DFT results

compound, case, method, remark, result
B–N bond breaking in the BN model cluster B(NH2)2–NHB(NH2)2 by HF in water, "3 additional explicit water molecules, 1 M etchant, associative mechanism", ωB97M-V/C-PCM//B3LYP-D4, "this method missed its lab check; the change with temperature is unreliable; probably overstates the barrier, as another protonated group would leave first", "log10 k (Eyring, per bond, k in s⁻¹, 80 °C, 1 M etchant) 4.3"
one additional F atom incorporated in an amorphous W4N matrix, "most stable position in a single cell, tungsten neighbors at 2.08, 2.10 and 2.24 Å", DFT-r2SCAN, "a most stable site has a host atom moved to another place, and a lower one may have been missed; a learned potential made the glass", "wavenumber of the lowest of three localised fluorine modes in a rigid host 184 cm-1; F vibrational frequency (host atoms fixed, middle of three modes) 389 cm-1; F vib. freq. (highest of 3, fixed host) 473 cm-1"